Q: What does DFT-r2SCAN give for neutral antisite Sb on the Te sublattice ($\mathrm{Sb_{Te}}$) (next to 3 Sb) in ScSbSeTe$_2$ (space group R3m) (under -1% of biaxial strain in the (0001) plane (on the ordered crystal's own axes), 35-atom cell)?
A: The density of states within about 0.4 eV of the Fermi level is 0.101 states/eV per atom.

Task: estimate the AM05 result for InBi (space group P4/nmm).
Answer: density of states within about 0.4 eV of the Fermi level 0.329 states/eV per atom

Q: What does DFT-PBEsol give for BaTi$_2$Sb$_2$S (space group P4/mmm)?
A: The density of states within about 0.4 eV of the Fermi level is 0.881 states/eV per atom, the spin polarisation near the Fermi level is 19.68 % and the largest spin moment on one atom is 0.522 μB.

Q: What does DFT-PBE give for Cl substituting for S in a sheet of TaS2 (1 in 24)?
A: The density of states within about 0.4 eV of the Fermi level is 0.360 states/eV per atom.